Calculated properties

Q: What does r2SCAN+rVV10 give for BaAgSb [P63/mmc, hexagonal] (T/K = 300)?
A: The κph is 3.2 W/mK, the lattice thermal conductivity without isotope scattering is 3.2 W/mK, the lattice thermal conductivity including grain-boundary scattering (100 nm grains) is 2.2 W/mK, the lattice thermal diffusivity αL is 2.4 mm²/s, the CV/V is 1.31 MJ/(m³ K) and the heat-capacity-weighted relative anharmonic linewidth (% of phonon frequency) is 1.8.

Q: What does DFT (r2SCAN) give for Sr3SiO5 [P4/ncc, tetragonal] (T/K = 600)?
A: The κ_lat (a axis) is 1.2 W/mK, the κL,b is 1.2 W/mK and the κL along c is 1.1 W/mK.